Computed values

Calculations on a bilayer of MoSiGeN4 (N-Si-N-Mo-N-Ge-N from the bottom) on WSi2N4 in AbBcBbA CbBaBbC stacking (sites lettered from the bottom, anions in capitals, strained to a common lattice) with rev-vdW-DF2 (remark: not checked against measurements) yield a valence band maximum relative to the vacuum above of -5.844 eV and a conduction band minimum relative to the vacuum above of -4.522 eV. With r2SCAN+rVV10, we obtain for Nb adatom on a free-standing InSe monolayer containing a single top-layer Se vacancy (remark: not checked against measurements; the highest hop lies on one face, not in the crossing; assumes that the spin changes freely) a barrier to pass through the sheet from its deepest site of 1.88 eV. Calculations on Zr incorporated on the Al sublattice in AlRh (space group Pm-3m, No. 221) with optB86b-vdW on r2SCAN geometries (remark: not checked against measurements) yield a solution energy (against bulk Zr and bulk Al) of 0.91 eV. With DFT-PBEsol, we obtain for interstitial Cl in cubic AsB (space group F-43m, No. 216) (charge +1) (remark: from a small supercell, whose images affect the defect strongly; rough, as an atom is too loosely held to be harmonic) a stretching force constant between Cl and B (the nearest B) of 16.1 eV/Å², a stretching force constant between Cl and As (the nearest As) of 16.4 eV/Å², a stretching force constant between Cl and B (the 2nd nearest B) of 3.3 eV/Å² and a stretching force constant between Cl and As (the 2nd nearest As) of 7.0 eV/Å². With r2SCAN+rVV10, we obtain for HBr adsorbed on fluorinated bixbyite In2O3(111), with 10.1 F per nm² (coverage 0.56 per nm², intact) (remark: one of several forms of this termination; at best metastable, as a reacted form is lower in r2SCAN+rVV10) a shortest bond from adsorbate Br to surface In of 2.89 Å and a largest change in Br-H bond length on adsorption of 0.014 Å. With optB88-vdW//rev-vdW-DF2, we obtain for cyclo[CH(SiH3)CHCHCHCH] adsorbed on Si/Ti-terminated Ti5Si3(0001) (remark: the same calculation in rev-vdW-DF2 missed its lab check; the program warned about an electronic state; some starts fell apart, so it may be short-lived) an adsorption energy (negative if bound) of -2.58 eV and a formation energy (against SiH4(g), CH4(g) and H2(g)) of 3.38 eV. Calculations on F on O's site next to a vacancy of Mg in MgO (space group Fm-3m) (charge +2, spin 3/2, about C2v symmetry, nucleus: O with 6 Mg at 2.04 to 2.14 Å, 2.95 Å from the atom with the most spin, mean of 2 alike) with DFT-HSE06 (remark: HSE06, which gave the structure, may spread the hole too far) yield an isotropic ¹⁷O hyperfine coupling a of -0.58 MHz, an axial ¹⁷O hyperfine coupling b (A∥ = a + 2b) of -1.79 MHz, a quadrupole coupling eQVzz/h of ¹⁷O of -0.71 MHz, a field-gradient asymmetry η of 0.50, a net spin on the atom (in its Voronoi cell) of 0.029 electrons and a net s spin on the atom (in its PAW sphere) of 0.001 electrons. Calculations on a lone Zn adatom at a square-microfaceted A step on Pd(111) with transition-state theory on PBEsol (remark: the same calculation in r2SCAN+rVV10 missed its lab check on barriers) yield a rate per path of descending the step by a hop (25 °C) of 1.1e+06 s⁻¹, a rate per path of descending the step by a hop (100 °C) of 2e+07 s⁻¹, a rate per path of descending the step by a hop (250 °C) of 5.7e+08 s⁻¹ and a rate per path of descending the step by a hop (400 °C) of 3.7e+09 s⁻¹. With DFT-HSE06, we obtain for a V_N–F pair near the Si3N4/GaN heterointerface on the polar faces (6.0 Å into the GaN from interface 2, the N face, (000-1), of GaN against Si3N4) (remark: one site in one model) a net spin moment (charge state +1) of 1 μB, a length of the F atom's shortest bond, to Ga (charge state +1) of 2.035 Å, an intrinsic atomic orbital (IAO) charge of the F atom (charge state +1) of -0.42 e and a largest Hirshfeld spin of one atom, on Ga (charge state +1) of 0.34 μB. Calculations on CH3CH2OH* → CH3CHOH* + H* on ethylbenzene-precovered Mo(110) (1.7 molecules/nm²) (1.75 nm² cell, PhEt: ethylbenzene) with harmonic transition-state theory on rev-vdW-DF2 (remark: this method missed its lab check on clean surfaces' barriers; the search may have missed a lower arrangement of the layer; any barrier to entering the layer is left out) yield a log10 of the reaction probability per collision from the gas (300 °C, if the layer doesn't block it) of -2.9. With DFT (LDA), we obtain for planar-constrained hexagonal h-AlN doped with Zr on 6.25% of cation sites and charge-balanced by 2.08% cation vacancies (clamped to the wurtzite phase's (0001) plane at +2% biaxial strain, one quasi-random Al44Zr3N48 cell) (remark: not checked against measurements) a lattice constant a of 3.196 Å and a lattice constant c of 4.290 Å. Calculations on P42/nmc tetragonal Hf0.5Zr0.5O2 containing 6.25% lanthanum and 3.12% tungsten on the metal sites (stress-free, one quasi-random Zr15Hf14La2WO64 cell) with DFT (LDA) (remark: the same calculation in r2SCAN+rVV10 missed its lab check) yield an energy relative to the polar Pca21 phase of 0.1 meV per formula unit. With r2SCAN+rVV10, we obtain for the band of the bend of IrH bonded to 9 Ir (the higher in wavenumber of 2 such; one mode per cell) at the reacting site before the step Et* + H* → C2H6 (earlier: C2H6 dissociates at a bond to H) on bare iridium (111) substrate (1.0 nm² cell) (remark: not checked against measurements) an infrared intensity (per cell, field normal to the surface) of 0.0 km/mol. With LAK on r2SCAN geometries, we obtain for a Zn atom (bonded to 4 O; to 5 O without the defect; 3.30 Å from the defect) at interstitial H (charge -1; as H on metal; nearest metals In at 1.9 Å, In at 2.0 Å, In at 2.2 Å, In at 3.0 Å and Zn at 3.3 Å) in amorphous In-Zn oxide (In:Zn = 2:1) (remark: such values missed their lab check; a learned potential made the glass; usually not the lowest form at this charge; includes a lasting rearrangement of the glass) a quadrupole coupling C_Q of ⁶⁷Zn of 18.7 MHz. Calculations on a N monovacancy paired with Zr incorporated on the Al sublattice in wurtzite AlN (charge 0, spin 1, about Cs symmetry, nucleus: Al with 4 N at 1.88 to 1.90 Å, 3.31 Å from the atom with the most spin, mean of 2 alike) with DFT-HSE06 (remark: the sign means little, as η is near 1) yield a quadrupole coupling eQVzz/h of ²⁷Al of -1.70 MHz and a field-gradient asymmetry η of 0.93. Calculations on an In atom (bonded to 5 O and 1 H; to 5 O without the defect; 2.26 Å from the defect) at an O vacancy holding one H (charge +1; as H on metal; the missing O was bonded to 4 In; nearest metals In at 2.2 Å, In at 2.3 Å, In at 2.3 Å, In at 2.4 Å and In at 3.6 Å) in amorphous oxide of In and Ga in the atomic ratio 3:1 with LAK on r2SCAN geometries (remark: such values missed their lab check, which had only other elements; a learned potential made the glass) yield a quadrupole coupling C_Q of ¹¹⁵In of -321 MHz. Calculations on CoAl (space group Pm-3m) (in biaxial tension in (110), equal strains in the plane, free along its normal) with DFT-r2SCAN (remark: run without spin, though a magnetic state lies lower at the highest stress) yield a strain normal to the plane (at 12% biaxial strain) of -7.2 %, a strain normal to the plane (at 13.1% biaxial strain) of -8.2 %, a strain normal to the plane (at 14% biaxial strain) of -9.1 %, a strain normal to the plane (at 15% biaxial strain) of -10.2 % and a strain normal to the plane (at 16% biaxial strain) of -11.4 %. With ωB97X-D3(BJ), we obtain for gaseous V(NCO)4⁺ (singlet, cation of: tetrakis(isocyanato)vanadium) a zero-point energy of 1.496 eV. Calculations on Ca on Hf's site in 1T-HfS2 (space group P-3m1) (in the growth that favours it most, with chemical potentials relative to the elements of -4.8 eV for Ca and -5.1 eV for Hf) with r2SCAN+rVV10 with HSE06 band edges (remark: not checked against measurements) yield a formation energy with Fermi level at valence band top (charge -2) of 3.62 eV and a formation energy with Fermi level in mid gap of 1.76 eV. With ωB97M-V with measured sublimation enthalpies, we obtain for the reaction Ru(dmpd)2(g) + 7/9 O3(g) → Ru(s) + 11/6 Hdmpd(g) + 7/6 CO2(g) (Hdmpd: 2,4-dimethyl-1,3-pentadiene, dmpd: 2,4-dimethylpentadienyl) (remark: this method missed its lab check) a reaction enthalpy at 298 K of -7.65 eV. With DFT-PBEsol, we obtain for the band of the Ge-S stretch of SH bonded to Ge (one mode per cell) at the reacting site after the step S-H* + MoO2Cl2 → S-MoO2Cl* + HCl on Ge(100)-(2×1), with one SH and one H on each dimer, and every SH on the same side of the row (1.3 nm² cell) (remark: the product may have lower forms) a mean length of the stretching bonds of 2.235 Å. Calculations on the band of the Si-O stretch of OH bonded to Si (mixed with the motion of the slab's own bonds; bend of OH bonded to Si; the higher in wavenumber of 2 such; 2 modes per cell) at the reacting site after the step O-SiH2I* + H2O → O-SiH2(OH)* + HI (earlier: SiH2I2 binds at O-H and loses I as HI) on Q³ α-cristobalite SiO2(101) surface (4.9 SiOH nm⁻²) (1.6 nm² cell) with DFT-PBEsol (remark: not checked against measurements; the product may have lower forms) yield an infrared intensity (per cell, field normal to the surface) of 95 km/mol. Calculations on rearranged bare β-Si3N4(0001) after hydrogen adsorption to a coverage of 4.0 nm⁻² (1.50 nm² cell) with r2SCAN+rVV10 (remark: from a provisional projection) yield a mean ICOHP of the intact back bonds to Si before the modification (surface N bonded to 1 H of the added atoms) of -10.50 eV and a mean ICOHP of the intact back bonds to Si after the modification (surface N bonded to 1 H of the added atoms) of -8.22 eV. Calculations on an O atom (bonded to 4 Ga; 2.47 Å from the defect) at interstitial H (charge -1; as H on metal; nearest metals Ga at 1.7 Å, Ga at 1.8 Å, Ga at 2.7 Å, Ga at 3.2 Å and Ga at 3.2 Å) in amorphous oxide of In and Ga in the atomic ratio 1:5 with DFT-r2SCAN (remark: not checked against measurements; a learned potential made the glass; usually not the lowest form at this charge; without the cell's charged background, about 0.2 eV higher per unit of positive charge; with the core hole its sign may differ) yield an initial-state O 1s binding-energy shift (relative to its element's mean in the defect-free film) of -0.28 eV and an initial-state O 1s binding-energy shift (relative to the same atom without the defect) of -0.30 eV.